- AuAlS2(110) slab (space group P2/c, monoclinic), 9.4 Å thick: HSE06 hybrid DFT mean nearest-neighbor separation 2.295 angstrom, slab thickness between the outermost nuclei 9.412 angstrom, minimum distance between any two atoms 2.166 angstrom
- Sr3ZnPtO6 (space group R-3c), Sb substituting for Pt, 1 in 4: mBEEF total spin magnetic moment of the cell 1 μ_B, largest on-site spin moment 0.257 μ_B